Computed values

crystal	space group	case	method	remark	result
CaRu4Sn6	I-42m	(001) surface, 14.7 Å film	hybrid DFT (HSE06)	doubtful: it includes the strain energy of another functional's geometry	surface energy σ 1.53 J m-2
orthorhombic LuCuCoAs2	#22	-	DFT (r2SCAN)	-	mean atomic volume 15.8 Å3/atom
orthorhombic ZrCoZn4	#51	-	DFT-PBEsol	-	density of states within about 0.4 eV of the Fermi energy 0.503 states/eV per atom; Voigt–Reuss–Hill shear modulus 48.58 GPa; VRH-averaged elastic modulus E 129.1 GPa; Poisson's ratio (Voigt–Reuss–Hill average) 0.328
Sr2TiSnO6	Fm-3m	-	DFT-PBEsol	-	highest zone-center phonon frequency of the computed cell 825.6 cm⁻¹